DFT results

compound	symmetry	system	theory	remark	result
Hg2MgZn5S4Te4	P1, triclinic	-	GGA-PBEsol	-	energy of mixing from HgZn3S2Te2 and HgMg3S2Te2 in the Cm structure -13.31 meV/atom
W3MoSi8	Pmmm	-	GGA-PBE	-	lattice constant a 3.229 Å; lattice constant b 6.451 Å; lattice constant c 7.868 Å
TiSSe	P6_3mc, hexagonal	sheet, 4-layer slab	r2SCAN+rVV10	doubtful: the gap is so narrow that the bands may be crossed or inverted	computed smallest direct gap 0.649 eV
CoAg3	Pm-3m, cubic	-	EAM (force field)	not the ground state	volume 16 Å³/atom
cubic SrTiO3	Pm-3m	N substituting for O, 1 in 24	GGA-PBE	-	net spin moment of the cell 1 μB; largest spin moment on one atom 0.691 μB
wurtzite tin monocarbide	P6_3mc, hexagonal	(10-10) surface plane, d_slab = 6.1 Å, hydrogen termination	PW91	doubtful: it includes the strain energy of another functional's geometry	surface energy relative to the bulk and H2 molecules -0.309 J/m²
CuZr2	-	(001) film, approximately 11 Å thick, with Ti on the outermost Zr sites	GGA-PBEsol	-	net moment 0.5 μB/atom
RuAsP	Pmn2_1, orthorhombic	(100) surface plane, 7.3 Å thick	r²SCAN	doubtful: it includes the strain energy of another functional's geometry	surface energy 1.7 J/m2
ZrSnHf2Si4O16	Immm	neutral Hf-on-Si antisite (site 2 of 2), 24-atom cell, from the pure elements	MACE-MPA-0 (machine-learned potential)	-	defect formation energy -2.3 eV
NbV3S4Se4	-	sheet	GGA-PBE	-	mean distance to the nearest neighbour 2.425 Å; height between the outermost atoms 3.100 Å; lattice constant a 6.668 Å; mean distance from V to its 6 nearest neighbours 2.448 Å; mean distance from Nb to its 6 nearest neighbours 2.517 Å
Sc2O3	-	(0001) film, about 7 Å thick, with S for the outermost O	WC	-	work function 5.6 eV
MoPt2Si3	Pmc2_1, orthorhombic	neutral B_i defect, 24-atom host supercell	GGA-PBE	-	density of states within about 0.4 eV of the Fermi level 0.310 states/eV per atom